Simulation summary

crystal & space group & system & method & remark & result \\
\hline
Fm-3m MgSe(100) on P-4m2 InGaP2(100) [zincblende (110)] & - & - & r²SCAN+rVV10 & - & work of separation (WoS) 0.736 J/m²; minimum atom–atom distance between film and substrate 2.63 Å; dipole-induced potential shift at the interface -0.827 eV \\
R3̄c AlF₃(011̄2) on a Fm3̄m RbBr(100) substrate & - & - & r²SCAN+rVV10 with HSE06 band edges & - & valence band offset Ev(AlF₃) − Ev(RbBr) -5.71 eV; conduction band offset Ec(AlF₃) − Ec(RbBr) -0.328 eV \\
NaSr2CuTi2Ta2O12 & P42/n & (100) surface & r2SCAN & may be polar & surface energy 1.17 J/m² \\
MoS₂/HfNBr van der Waals heterostructure & - & - & HSE06 with r²SCAN's spin-orbit shift & - & calculated energy gap of HfNBr 2.97 eV; calculated energy gap of MoS₂ 2.07 eV \\
Fm3̄m VN(100) on Fm3̄m Cu(111), coincidence cell 3 & - & - & r²SCAN+rVV10 & - & work of separation (WoS) 1.70 J/m²; minimum atom–atom distance between film and substrate 2.13 Å; contact potential across the interface -1.12 eV \\
ordered Hf₀.₂₅Zr₀.₇₅Si₂ & Pmm2, No. 25 & - & r2SCAN & - & incompressibility 132 GPa \\
P6₃mc PbI₂(0001) [4H polytype] on a Pnma SnSe(100) substrate & - & - & r²SCAN+rVV10 with HSE06 band edges & - & valence band offset Ev(PbI₂) − Ev(SnSe) -1.80 eV; conduction band offset Ec(PbI₂) − Ec(SnSe) -0.583 eV \\
TaOs4Al3 & I4/mmm & - & r2SCAN & - & calculated band gap 0.00 eV \\